c-CH2CH2CH2CH2CH2/Cu(111) by rev-vdW-DF2 => maximum C–C bond distance in the adsorbate 1.55 Å